{"compound": "AlN(10-10) surface with each top-layer Al capped by one NH2 and each top-layer N by one H", "system": "band of the Al-N stretch of NH2 bonded to Al (mixed with the motion of the slab's own bonds; one mode per cell), 0.9 nm² cell", "method": "r2SCAN+rVV10", "remark": "not checked against measurements", "per-cell infrared absorption intensity for light polarized normal to the surface [km/mol]": 140}
{"compound": "methylated amorphous SiO2 with 2.8 Si-CH3/nm² and 1.4 OH/nm² (model of SiOCH)", "system": "reaction OH* + Si(nBu)(OH)3 → C4H11O3Si* + H2O (Si(nBu)(OH)3 = butyltrihydroxysilane), 1.45 nm² cell", "method": "rev-vdW-DF2//r2SCAN+rVV10", "remark": "not checked against measurements; one patch of a glass that a learned potential made; the slab may have a lower form", "energy of the adsorbed products relative to the separated reactants [eV]": -0.85, "energy of the separated products relative to the separated reactants [eV]": -0.58, "desorption energy E_des of the gas-phase product [eV]": 0.28}